- MoSi2 [I4/mmm, #139], Sb_Mo, rich limits from the elemental reference phases or the onset of spontaneous vacancy formation, neglecting secondary compound phases: RPBE on r²SCAN geometries (remark: not checked against measurements; may not be converged with the cell's size) solution energy of Sb under Mo-rich conditions, relative to bulk Sb 6.84 eV, solution energy of Sb under Si-rich conditions, relative to bulk Sb 5.46 eV
- ScAl [Pm-3m, #221], Ta_Sc: r²SCAN (remark: not checked against measurements) defect formation energy of dissolved Ta, chemical potentials fixed by bulk Ta and bulk Sc 1.41 eV
- an extra Ir atom in amorphous MgSiO3, charge +2, Fermi level at mid-gap, mean over cells' lowest sites: HSE06 on r²SCAN geometries (remark: not checked against measurements; a learned potential made the glass) incorporation energy relative to an isolated Ir atom -2.04 eV
- Zr dissolved interstitially in amorphous silicon nitride SiN:H with 20% H, q = +2 e, Fermi level in mid-gap, arithmetic mean over the global-minimum sites of the cells: PBEsol on r²SCAN geometries (remark: not checked against measurements; the glass is a bond-switching model) solution energy relative to bulk Zr 0.22 eV, incorporation energy relative to an isolated Zr atom -6.57 eV
- Ta5N6 [P63/mcm, #193], Co_i: PBEsol on r²SCAN geometries (remark: not checked against measurements) solution energy of Co relative to bulk Co 2.72 eV
- potassium interstitial in amorphous Ta75Si25, relaxation started from the biggest holes in the network, averaged over sites: PBEsol on r²SCAN geometries (remark: not checked against measurements; a learned potential made the glass) solution energy relative to bulk K 6.10 eV
- TaN [P-6m2, #187], Au_Ta, rich limits from the elemental reference phases or the onset of spontaneous vacancy formation, neglecting secondary compound phases: PBEsol on r²SCAN geometries (remark: not checked against measurements) solution energy of Au under Ta-rich conditions, relative to bulk Au 5.56 eV, solution energy of Au under N-rich conditions, relative to bulk Au 2.89 eV
- Nb2N [P-31m, #162], Pd_i: optB86b-vdW on r²SCAN geometries (remark: not checked against measurements; a lower, disordered structure isn't counted) solution energy of Pd relative to bulk Pd 5.23 eV
- Ta2N [P-31m, #162], C trapped at a vacancy of N, ground-state N site, CN of C = 6 Ta, including the cost of creating the vacancy, C delivered from CH4 with H2 evolved, N to its elemental state: r²SCAN+rVV10 on rescaled r²SCAN geometries (remark: not checked against measurements) heat of solution without zero-point correction 2.12 eV, zero-point-corrected dissolution energy (zero-point term from r²SCAN) 1.58 eV
- amorphous TiO2, one N2 molecule, at one cell's lowest site, centred 2.21 Å from the nearest atom of the undisturbed glass, closest contact N to O 2.34 Å: rev-vdW-DF2 on r²SCAN+rVV10 geometries (remark: not checked against measurements; a learned potential made the glass) energy of solution from the gas phase (negative if energetically favourable) 1.23 eV
- Ni3Si [Pm-3m], Mg on Ni's site, rich limits set by the pure elements or spontaneous vacancies, ignoring other compounds: optB86b-vdW on r²SCAN geometries (remark: not checked against measurements) solution energy of Mg under Ni-rich conditions, relative to bulk Mg 0.75 eV, solution energy of Mg under Si-rich conditions, relative to bulk Mg 0.15 eV
- TaSi2 [P6222, #180], Cr_Si, rich limits from the elemental reference phases or the onset of spontaneous vacancy formation, neglecting secondary compound phases: r²SCAN (remark: not checked against measurements) solution energy of Cr under Ta-rich conditions, relative to bulk Cr 0.87 eV, solution energy of Cr under Si-rich conditions, relative to bulk Cr 1.56 eV